Simulation summary

At the r²SCAN level, CaCu₂Mg₅ [Immm] shows an elastic Debye temperature of 324.3 K.

According to PBEsol, Mg2YNi [Cmcm] has an elastic Debye temperature of 326.3 K.

According to PBEsol, Au₅Sb₂Sn₂ [C2/m] has an elastic Debye temperature of 129.8 K.

At the optB88-vdW level, ordered In₀.₇₅Ga₀.₂₅Se [Pm-3m] (remark: doubtful) shows an elastic Debye temperature of 214.9 K.

According to PET-OMAD-S (machine-learned potential), ordered PbSnSe₀.₅Te₀.₇₅S₀.₇₅ [C2/m] has an elastic Debye temperature of 202.1 K.

According to r²SCAN, Ba3Be3AsP2H3 [R3] has an elastic Debye temperature of 396.7 K.

At the SevenNet-l3i5 (machine-learned potential) level, Hf₈Os₃RuTi₄ [I4/mmm] shows an elastic Debye temperature of 178.1 K.

At the PBEsol level, CuMo₅Nb₆ [Immm] shows an elastic Debye temperature of 388.8 K.